According to r²SCAN+rVV10, a free-standing (101) film of 8 cation layers cut from polar orthorhombic (Pca21) Hf0.5Zr0.5O2 (polar axis c, Hf and Zr in alternate planes, with 3 NH3 taken up on each face per 37 Å² cell) (remark: not checked against measurements; it may have no barrier to the lower form; only metastable) has a deviation of the cation interplanar spacing d_1,2 from its bulk value (planes indexed from the surface with positive polarization charge) of -16.3 %, a deviation of the cation interplanar spacing d_2,3 from its bulk value (planes indexed from the surface with positive polarization charge) of 6.3 %, a deviation of the cation interplanar spacing d_3,4 from its bulk value (planes indexed from the surface with positive polarization charge) of -1.1 %, a deviation of the cation interplanar spacing d_4,5 from its bulk value (planes indexed from the surface with positive polarization charge) of 1.0 %, a deviation of the cation interplanar spacing d_5,6 from its bulk value (planes indexed from the surface with positive polarization charge) of 1.9 % and a deviation of the cation interplanar spacing d_6,7 from its bulk value (planes indexed from the surface with positive polarization charge) of 4.5 %. According to r²SCAN+rVV10, a free-standing HfO2 slab (parent phase: monoclinic P21/c, orientation: (110), cation layers: 8) (adsorbate density 3 HCl/38 Å² on each face) (remark: not checked against measurements) has a deviation of the cation interplanar spacing d_1,2 from its bulk value (planes indexed from the surface, averaged over the two film surfaces) of 6.2 %, a deviation of the cation interplanar spacing d_2,3 from its bulk value (planes indexed from the surface, averaged over the two film surfaces) of -3.0 %, a deviation of the cation interplanar spacing d_3,4 from its bulk value (planes indexed from the surface, averaged over the two film surfaces) of 3.1 % and a deviation of the cation interplanar spacing d_4,5 from its bulk value (planes indexed from the surface, averaged over the two film surfaces) of -1.5 %. According to r²SCAN+rVV10, a (100) slab in vacuum with 2 cation layers cleaved from bulk α-PbO2-type GeO2 (space group Pbcn) (indexing cell: 4.3 × 5.3 × 4.8 Å, adsorbates: none) (remark: this method missed its lab check; the film left that phase as it relaxed, and what it became depends on the search) has a deviation of the cation interplanar spacing d_1,2 from its bulk value (planes indexed from the surface, averaged over the two film surfaces) of -7.9 %.